GeS₂ (I-42d, tetragonal), (101) slab | DFT-r2SCAN | E_surf: 0.55 J m-2
Co5Ni (P-62m), (21-30) surface | DFT-r2SCAN | E_surf: 2.54 J m-2
Ni₉Ge (R-3m, rhombohedral), (0001) slab | DFT-r2SCAN | E_surf: 1.61 J m-2
MnPdGa (P63/mmc), (11-24) surface | DFT-r2SCAN | E_surf: 1.37 J m-2
ZrTi3CrMn3Fe4 (Cm), (111) surface | DFT-r2SCAN | E_surf: 2.44 J m-2
CrV2O7 (I-4m2), (001) surface | DFT-r2SCAN (remark: perhaps lowered by a distortion) | E_surf: 0.87 J m-2
CoRhIn₂ (Fm-3m, cubic), (211) slab | DFT-r2SCAN | E_surf: 1.41 J m-2
Zr3CoC3 (Pmmm), (120) surface | DFT-PBEsol | E_surf: 1.79 J m-2
CsKCu₄F₁₂ (I-4m2, tetragonal), (103) slab | DFT-r2SCAN | E_surf: 0.50 J m-2
Cr₆CN₃ (R3, rhombohedral), (2-1-13) slab, non-spin-polarized | DFT-PBEsol | E_surf: 2.43 J m-2
Na₂Ni₃Cl₈ (R-3m, rhombohedral), (20-25) slab | r2SCAN+U | E_surf: 0.28 J m-2
Rb₃SbTe₄ (Pnma, orthorhombic), (012) slab | r2SCAN+rVV10 | E_surf: 0.27 J m-2
Ca₅P₃ (Pnma, orthorhombic), (100) slab | r2SCAN+rVV10 | E_surf: 0.73 J m-2
Zr5CSb3 (P63/mcm), (0001) surface | DFT-r2SCAN | E_surf: 1.30 J m-2
VRu₃ (Pm-3m, cubic), (221) slab | DFT-r2SCAN | E_surf: 2.67 J m-2
LiZnAsSe4 (I-4), (101) surface | DFT-r2SCAN (remark: perhaps lowered by a distortion) | E_surf: 0.31 J m-2